crystal, system, method, remark, oxygen K-edge absorption threshold shift ΔE relative to the same atom in the absence of the defect [eV], O K-edge XAS centroid shift vs. the same atom in the defect-free structure [eV]
a-InGaZnO4 obtained at a quenching rate of 3 K ps⁻¹, "O atom (of a hydroxyl; neighbours In at 2.22 Å (which has 6 O), In at 2.25 Å (6 O), Zn at 2.32 Å (5 O); H at 0.976 Å; 0.98 Å from the defect) at interstitial H (charge +1; as a hydroxyl; nearest metals Zn at 2.3 Å, In at 2.7 Å, In at 2.7 Å, In at 2.8 Å and Zn at 3.0 Å)", r2SCAN with half a core hole, such values missed their lab check; a learned potential made the glass, 1.91, 0.99